Simulation summary

Crystal & Space group & Functional & Bulk modulus [GPa] \\
\hline
CoAgSn$_6$ & R$\bar{3}$ & r2SCAN & 61 \\
Mg$_3$Cd$_2$BeSe$_6$ & P3m1 & SG4 & 52 \\